Simulation summary

- O vacancy near the o-Hf0.5Zr0.5O2(100)/a-SiO2 interface, 1.9 Å into the amorphous SiO2 from interface 1, at a site bonded to 2 Si: r2SCAN meta-GGA (remark: one site in one model; shallow levels aren't counted; the defect moves or rebonds away from this site; a nearby site is lower; a lower state of another sort isn't counted) stable charge with the Fermi level at the VBM of orthorhombic Hf0.5Zr0.5O2 2 e, stable charge with the Fermi level at the CBM of orthorhombic Hf0.5Zr0.5O2 0.00 e